* SrAg2TeO6 (P21/c): r²SCAN magnitude of ms(Ag) with SOC 0.28 μB
* LiPuOTe (P4/nmm): r²SCAN magnitude of ms(Pu) with SOC 4.23 μB, total spin moment (SOC included) 4.84 μB per formula unit
* Ra2CrNbO6 (Fm-3m): r2SCAN+U magnitude of ms(Cr) with SOC 2.47 μB
* LiNpO2(PO4) (P-1): r2SCAN+U magnitude of ms(Np) with SOC 0.73 μB, total spin moment (SOC included) 0.93 μB per formula unit
* Mn2HfGe4O12 (P4/nbm): r2SCAN+U magnitude of ms(Mn) with SOC 4.22 μB
* TlCuCrS3 (P21/m): r²SCAN magnitude of ms(Cr) with SOC 2.64 μB, total spin moment (SOC included) 2.28 μB per formula unit
* PuAuSbH (P4/nmm): r²SCAN magnitude of ms(Pu) with SOC 4.42 μB
* Tl4Sc3PaTe8 (R-3m): r2SCAN+rVV10 magnitude of ms(Sc) with SOC 0.14 μB, magnitude of ms(Pa) with SOC 1.08 μB
* Mg3NiIr2 (Cmmm): r²SCAN magnitude of ms(Ni) with SOC 0.45 μB
* K4IrO5 (I4): r²SCAN magnitude of ms(Ir) with SOC 0.97 μB, magnitude of ms(O) with SOC 0.23 μB
* CoNi2Pt (I-4m2): r²SCAN magnitude of ms(Co) with SOC 2.06 μB, magnitude of ms(Ni) with SOC 0.83 μB, magnitude of ms(Pt) with SOC 0.40 μB, total spin moment (SOC included) 3.85 μB per formula unit
* CsNpTaO6 (Imma): r²SCAN magnitude of ms(Np) with SOC 0.94 μB
* K3LiIr2O9 (P63/mmc): r²SCAN magnitude of ms(Ir) with SOC 0.51 μB
* Hf4Mn3Co (P2/m): r²SCAN magnitude of ms(Co) with SOC 1.49 μB
* Rb3Ac2US6 (C2/m): r2SCAN+rVV10 magnitude of ms(U) with SOC 2.51 μB, total spin moment (SOC included) 2.89 μB per formula unit
* KPuGeO5 (C2/c): r2SCAN+U magnitude of ms(Pu) with SOC 2.55 μB, total spin moment (SOC included) 2.85 μB per formula unit
* Cr2Pd9Sn (P4/mmm): r²SCAN magnitude of ms(Cr) with SOC 3.41 μB
* TaVFe4 (F-43m): r²SCAN magnitude of ms(Ta) with SOC 0.56 μB, magnitude of ms(V) with SOC 1.95 μB, magnitude of ms(Fe) with SOC 2.23 μB, total spin moment (SOC included) 5.63 μB per formula unit
* TiNb2Te4Se2 (R3m): r2SCAN+rVV10 magnitude of ms(Nb) with SOC 0.55 μB, total spin moment (SOC included) 1.53 μB per formula unit
* Mg4HfAg5 (P4/mmm): r²SCAN magnitude of ms(Hf) with SOC 0.36 μB, total spin moment (SOC included) 0.57 μB per formula unit
* AcVO3 (Imma): r2SCAN+U magnitude of ms(V) with SOC 1.50 μB
* Co3RuIr12 (P4/mmm): r²SCAN magnitude of ms(Co) with SOC 2.01 μB
* Cr2Pd9Pt (P4/mmm): r²SCAN magnitude of ms(Cr) with SOC 3.32 μB
* PdTcI6 (C2/m): r2SCAN+rVV10 magnitude of ms(Tc) with SOC 2.17 μB
* Sr2NpVO6 (P21/c): r²SCAN magnitude of ms(Np) with SOC 1.82 μB, magnitude of ms(V) with SOC 1.38 μB, total spin moment (SOC included) 3.88 μB per formula unit
* Ba2InSnO6 (Fm-3m): r²SCAN magnitude of ms(O) with SOC 0.17 μB, total spin moment (SOC included) 1.00 μB per formula unit
* Ti3FeIr2GaAl2 (Amm2): r²SCAN magnitude of ms(Fe) with SOC 2.14 μB, total spin moment (SOC included) 1.81 μB per formula unit
* V6PtIn (Pm-3): r²SCAN magnitude of ms(V) with SOC 0.88 μB
* Mn3NiIr4 (Pmmm): r²SCAN magnitude of ms(Mn) with SOC 3.36 μB, magnitude of ms(Ni) with SOC 0.54 μB, total spin moment (SOC included) 3.70 μB per formula unit
* Ba2LaPtO6 (Fm-3m): r²SCAN magnitude of ms(Pt) with SOC 0.18 μB, total spin moment (SOC included) 0.49 μB per formula unit
* PbNpOsO6 (P-31c): r2SCAN+U magnitude of ms(Np) with SOC 1.76 μB, magnitude of ms(Os) with SOC 1.17 μB
* Ca4RuSn (C2/c): r²SCAN magnitude of ms(Ru) with SOC 0.80 μB, total spin moment (SOC included) 0.62 μB per formula unit